crystal  symmetry  case  theory  result  expt.
Zr4GeSi  I422, No. 97  biaxial ε_∥ = -3%, (100) plane  PBEsol  volume 18.4 Å³/atom  -
Zr6Al2GaC3  C2/m, No. 12  (001) biaxial strain, ε_∥ = -3%, ε_⊥ = 0  r²SCAN  density of states within about 0.4 eV of the Fermi level 0.379 states/eV per atom; energy relative to the unstrained cell 34.29 meV/atom; mean in-plane stress, positive in tension -11.23 GPa  -
gamma-MgH2  -  Pbcn starting configuration  PBEsol  formation energy -0.21 eV/atom  MgH2 (rutile, P42/mnm): formation enthalpy -75.3 kJ/mol
LaLuSi2O7  C2, No. 5  -  AM05  computed smallest direct gap 4.771 eV  -
WC-type MoP  -  biaxial ε_∥ = -1%, (11-20) plane  PET-OMat-S (machine-learned potential)  lowest optical phonon at the zone centre (negative if imaginary) 383.7 cm⁻¹  -
Pd2Co5NiGe4  Fmm2, No. 42  -  SevenNet-0 (machine-learned potential)  volume 13.1 Å³/atom  -
InBiO2  P63/mmc, No. 194  biaxial ε_∥ = -1.2%, (11-20) plane  PBEsol  lowest optical phonon at the zone centre (negative if imaginary) 31.61 cm⁻¹  -
VNiSi  Imma  -  r²SCAN  volume 11.6 Å³/atom  -
Au2CdSiS3Te  Cm, No. 8  -  PBEsol  volume 22.8 Å³/atom  -
thortveitite-type In2Si2O7  -  -0.8% axial strain in the [010] direction  optB86b-vdW  energy relative to the unstrained cell 0.289 meV/atom; uniaxial stress, positive in tension -1.000 GPa  -
RbKLaYO4  P2/m  -  LDA  bulk modulus 87 GPa  -
GeSi5C2  Amm2, No. 38  -  PET-OMAD-S (machine-learned potential)  lowest optical phonon at the zone centre (negative if imaginary) 114.5 cm⁻¹  -